Simulation summary

Stillinger-Weber (force field) run on Cd4S3Se3Zn2 (space group P3m1, No. 156) finished: incompressibility = 65 GPa
rVV10 run on Br6Pb2V (space group C2/m, No. 12) finished: incompressibility = 26 GPa
MACE-MPA-0 (machine-learned potential) run on LaCeIr2Ga6 (space group Amm2) finished: incompressibility = 79 GPa
DFT (PBEsol) run on GaIrSr2 (space group R3m, No. 160) finished: incompressibility = 28 GPa
DFT (PBEsol) run on MoN4TiZr2 (space group P3m1, No. 156) finished: incompressibility = 270 GPa
DFT (PBEsol) run on K2ScInCl6 (space group R-3) finished: incompressibility = 18 GPa
MACE-MPA-0 (machine-learned potential) run on Br6Cs2MnSr (space group Fm-3m, No. 225) finished: incompressibility = 22 GPa
PET-OMat-S (machine-learned potential) run on Pt6SnSb (space group Fm-3m) finished: incompressibility = 182 GPa
GFN1-xTB (tight binding) run on AlAs2B5P4 (space group P3m1, No. 156) finished: incompressibility = 128 GPa
DFT-LDA run on NSiZr2 (space group R-3m, No. 166) finished: incompressibility = 175 GPa
HSE06 hybrid DFT run on PdRh2Zr (space group P4/mmm, No. 123) finished: incompressibility = 219 GPa
MACE-MPA-0 (machine-learned potential) run on PtLi2In (space group P4/mmm) finished: incompressibility = 61 GPa
DFT (PBEsol) run on V3Mn6Zn2Cd (space group Cmmm) (remark: doubtful) finished: incompressibility = 156 GPa
DFT (PBEsol) run on Ba4Ca3Sb4Sc (space group I-42m, No. 121) finished: incompressibility = 31 GPa
DFT (PBEsol) run on AgAsSc2Se2 (space group I-4m2, No. 119) finished: incompressibility = 56 GPa
MACE-MPA-0 (machine-learned potential) run on CLa3 (space group R-3m, No. 166) finished: incompressibility = 29 GPa
DFT (PBEsol) run on Ag2HfZn3 (space group P4/mmm) finished: incompressibility = 116 GPa
PET-OMat-S (machine-learned potential) run on NiSi2Y2Zn (space group Pmm2, No. 25) finished: incompressibility = 92 GPa
MACE-MPA-0 (machine-learned potential) run on Cu4LiY (space group F-43m, No. 216) finished: incompressibility = 73 GPa
PET-OMAD-S (machine-learned potential) run on Ba2Ga2O5 (space group C2/m) finished: incompressibility = 96 GPa
PET-OMat-S (machine-learned potential) run on Al2C2Sr (space group P-3m1, No. 164) finished: incompressibility = 106 GPa
DFT (PBEsol) run on Zr6CN5 (space group R32) finished: incompressibility = 232 GPa
PET-MAD-S 1.6 (machine-learned potential) run on Cd3Zn3Se5Te (space group P3m1) finished: incompressibility = 51 GPa
DFT (PBEsol) run on BeCd3Se4 (space group I-42m, No. 121) finished: incompressibility = 58 GPa